Simulation summary

| Formula | Symmetry | Method | Remark | Alloy formation enthalpy from the P42/mnm parent compounds SiO2 and HfO2 [meV/atom] |
|---|---|---|---|---|
| HfO8Si3 | Immm, orthorhombic | r2SCAN meta-GGA | doubtful: the cell and its end members may not have kept one structure | 171.2 |
| Hf3SiO8 | Immm | SevenNet-l3i5 (machine-learned potential) | - | 94.59 |